Simulation summary

Calculations on hexagonal Na3Sb [P63/mmc] with DFT (PBEsol) yield an a-axis lattice constant of 5.304 angstrom, a cell length c of 9.433 angstrom, a density of 2.756 g/cm³ and a ⟨d_NN⟩ of 3.100 angstrom. In the lab, it shows a = 5.355, c = 9.496 Å (Na3As type) and a density of 2.67 g/cm³ (hexagonal, calculated from crystal structure).

Calculations on monoclinic CaCdV2O7 [C2, No. 5] with PET-OMAD-S (machine-learned potential) yield a transverse acoustic velocity v_T in polycrystalline form of 2.660 km/s and an elastic-constant Debye temperature T_D of 367.2 K.

With r2SCAN meta-GGA, we obtain for monoclinic Y6In2GaP3 [C2/m, No. 12] (remark: without LO-TO splitting) a highest-frequency Γ mode without LO–TO splitting of 309 1/cm.

With DFT (PBEsol), we obtain for tetragonal TiCoAgCu [P4mm, No. 99] (at p = 6 GPa) a ρ_0λ within the basal plane of 9.491 10⁻¹⁶ Ω m² and a ρ_0λ along c of 23.60 10⁻¹⁶ Ω m².

Calculations on cubic BeZn3Se4 [P-43m, No. 215] with r2SCAN+D3(BJ) yield a max. Γ phonon freq. (computed cell) of 459.0 1/cm and a formation energy referenced to the F-43m phases of ZnSe and BeSe of 16.38 meV/atom.

Calculations on CdAl2 [Fm-3m] with SOGGA yield a ΔE_f of 0.29 eV per atom.

Calculations on hexagonal NaAuI2 [P63/mmc, No. 194] with DFT (PBEsol) yield a C33 of 46.44 GPa, a C44 of 1.01 GPa, a Poisson's ratio from the Hill-averaged bulk and shear moduli of 0.399, a polycrystalline P-wave velocity of 1.696 km/s, a transverse acoustic velocity v_T in polycrystalline form of 0.694 km/s and an elastic-constant Debye temperature T_D of 67.33 K.

With HSE06 hybrid DFT, we obtain for Zr2Ta2CoIrSi4 [C222] (remark: doubtful) an average volume per atom of 16.3 Å³/atom.

Calculations on monoclinic MgP4 [P21/c, No. 14] with PBEsol+D3(BJ) yield a calculated smallest valence-to-conduction band gap at the same k-point of 0.627 eV.

Calculations on orthorhombic CdZnTe2 [Pmm2, No. 25] (under biaxial strain of +2% in the (001) plane, other dimensions fixed) with HSE06 hybrid DFT yield a ⟨d_NN⟩ of 2.766 angstrom, a min. Te–1NN distance of 2.721 angstrom and a maximum first-shell bond length around tellurium of 2.859 angstrom.

With r2SCAN meta-GGA, we obtain for tetragonal Hf4SnPbAs6 [I-42m, No. 121] (+1.6% (100) biaxial strain) (remark: doubtful) a DOS within ~0.4 eV of E_F of 0.396 states/eV per atom and an energy relative to the unstrained structure of 7.951 meV/atom.

With HSE06 hybrid DFT, we obtain for tetragonal Sr3BN3 [P4/mmm, No. 123] (using the Ca3BN3 cell parameters) a calculated smallest valence-to-conduction band gap at the same k-point of 1.394 eV.